{"formula": "AsGa", "case": "V_Ga–N_As center, q = -2, S = 1/2, approximately C1 symmetry", "xc": "r2SCAN on HSE06 geometries", "integrated spin density summed over all As sites [electrons]": 0.84, "integrated spin density summed over all Ga sites [electrons]": 0.15, "integrated spin density summed over all N sites [electrons]": 0.00}
{"formula": "α-quartz O2Si", "sg": "P3_221", "case": "N_O–As_Si center, q = +1, S = 1/2, approximately C1 symmetry", "xc": "PBEsol on HSE06 geometries", "integrated spin density summed over all As sites [electrons]": 0.00, "integrated spin density summed over all N sites [electrons]": 0.78, "integrated spin density summed over all O sites [electrons]": 0.22, "integrated spin density summed over all Si sites [electrons]": 0.00}